Calculated properties

formula & symmetry & case & functional & result \\
\hline
FeCo8Ni3 & No. 162 & neutral Co on the Ni site (site 2 of 2), periodic cell with 36 atoms & DFT-PBEsol & electronic density of states near the Fermi level (within about 0.4 eV) 1.074 states/eV per atom; DOS spin polarization near E_F -56.37 %; total spin moment m_s of the cell 53.37 μB; largest atomic spin magnetic moment 2.449 μB \\
PbCdSeTe & No. 1 & - & r²SCAN50 & computed widest band gap in the vicinity of the Fermi level 2.892 eV; computed E_LUMO − E_HOMO 2.892 eV \\